Calculated properties

AlFeHf (Cmcm, orthorhombic) / r²SCAN / shear modulus 94 GPa / Young's modulus 228 GPa
pyrite-type AuSb2 / r²SCAN / shear modulus 30 GPa / Young's modulus 79 GPa
CoMg2O8Ta2 (C2/c, monoclinic) / r²SCAN+U / shear modulus 70 GPa / Young's modulus 183 GPa
Sb4SiTe7 (P-3m1, trigonal) / r²SCAN+D4 / shear modulus 22 GPa / Young's modulus 52 GPa